Computed values

At the rigid-ion Morse (force field) level, Ni2SiO4 [Fd-3m] (-0.8% biaxial strain in the (110) plane) shows an elastic strain energy of 1.488 meV atom⁻¹ and a mean in-plane stress σ_∥ (positive = tensile) of -3.182 GPa.